Simulation summary

normal-density amorphous SiO₂ generated by bond switching, one Xe atom by rev-vdW-DF2 on r2SCAN+rVV10 geometries (remark: not checked against measurements; the glass is a bond-switching model) -> barrier to permeation (highest point of the easiest path through the glass, relative to the free gas, median over 5 cells) 2.48 eV, barrier to diffusion (highest point of the easiest path through the glass, relative to the lowest site, median over 5 cells) 2.62 eV
MgSiO₃ in non-crystalline form, one H2O molecule by PBE0-D3(BJ) on r2SCAN+rVV10 geometries (remark: not checked against measurements; a learned potential made the glass; for the intact gas, which may also react with the glass; in some cells a lower path may be missing, or one of the path's saddles is unconfirmed, so the barrier may be too low, or the gas reacts beyond the saddle, or the top is approximate, as no saddle converged) -> barrier to permeation (highest point of the easiest path through the glass, relative to the free gas, median over 5 cells) 1.27 eV, barrier to diffusion (highest point of the easiest path through the glass, relative to the lowest site, median over 5 cells) 2.60 eV
GeSe in non-crystalline form, one He atom by rev-vdW-DF2 on r2SCAN+rVV10 geometries (remark: not checked against measurements; a learned potential made the glass) -> barrier to permeation (highest point of the easiest path through the glass, relative to the free gas, median over 5 cells) 0.68 eV, barrier to diffusion (highest point of the easiest path through the glass, relative to the lowest site, median over 5 cells) 0.62 eV
TiSi₂O₆ in non-crystalline form, one NO molecule, at one cell's bottleneck, in a ring of 2 Ti, 4 Si and 6 O atoms, centred 1.88 Å from the nearest atom of the undisturbed glass, closest contact N to O 2.46 Å by r2SCAN on r2SCAN+rVV10 geometries (remark: not checked against measurements; a learned potential made the glass; the search can miss sites where the gas takes an electron or reacts) -> barrier to permeation (highest point of the easiest path through the glass, relative to the free gas) 0.97 eV
MgAl₂O₄ in non-crystalline form, one H2 molecule, at one cell's bottleneck, in a ring of 2 Al, 2 Mg and 4 O atoms, centred 1.18 Å from the nearest atom of the undisturbed glass, closest contact H to Mg 1.86 Å by r2SCAN on r2SCAN+rVV10 geometries (remark: not checked against measurements; a learned potential made the glass; bonds of the glass change) -> barrier to permeation (highest point of the easiest path through the glass, relative to the free gas) 1.65 eV, barrier to diffusion (highest point of the easiest path through the glass, relative to the lowest site) 1.41 eV
borosilicate glass with an atomic ratio B:Si = 4:15 (modeled as Si₃₀B₈O₇₂), one triplet O2 molecule by r2SCAN on r2SCAN+rVV10 geometries (remark: not checked against measurements; the glass is a bond-switching model; the search can miss sites where the gas takes an electron or reacts) -> barrier to permeation (highest point of the easiest path through the glass, relative to the free gas, median over 5 cells) 0.73 eV, barrier to diffusion (highest point of the easiest path through the glass, relative to the lowest site, median over 5 cells) 0.84 eV
Ta₃N₅ in non-crystalline form, one Ar atom, at one cell's bottleneck, in a ring of 5 Ta and 5 N atoms, centred 1.68 Å from the nearest atom of the undisturbed glass, closest contact Ar to N 2.50 Å by r2SCAN+rVV10 (remark: not checked against measurements; a learned potential made the glass; bonds of the glass change; a lower path may be missing) -> barrier to permeation (highest point of the easiest path through the glass, relative to the free gas) 4.80 eV, barrier to diffusion (highest point of the easiest path through the glass, relative to the lowest site) 4.73 eV, zero-point correction to the barrier to permeation 0.04 eV
As₂Se₃ in non-crystalline form, one N2 molecule, at one supercell's bottleneck, with a closest N–Se contact of 2.86 Å and its centre 2.44 Å from the nearest atom of the empty host by r2SCAN+rVV10 (remark: not checked against measurements; a learned potential made the glass; the top is approximate, as no saddle converged) -> barrier to permeation (highest point of the easiest path through the glass, relative to the free gas) 0.65 eV, barrier to diffusion (highest point of the easiest path through the glass, relative to the lowest site) 0.81 eV, zero-point correction to the barrier to permeation 0.04 eV